PBEsol with spin-orbit coupling in second variation gives CuAl2-type Fe2B an orbital magnetic moment of the most magnetic atom (PBEsol) of 0.051 Bohr magnetons.